DFT results

hexagonal Mg$_5$O$_6$Zn (space group P$\bar{6}$m2, no. 187), (11$\bar{2}$0)-plane biaxial strain: +1%; TASK; calculated band gap: 4.4 eV